First-principles data

- CsCl-type CoSi (Pm-3m), Sn substituting for Co, 1 in 16: GGA-PBEsol (remark: doubtful: the cells may differ in a second way, such as a distortion that only some of them made, so their differences needn't come from the stated change) substitution energy 1.41 eV
- ZrAgCu (P-6m2), Sc incorporated on the Zr sublattice (Sc_Zr), 1 in 12: MACE-MPA-0 (machine-learned potential) substitution energy -0.12 eV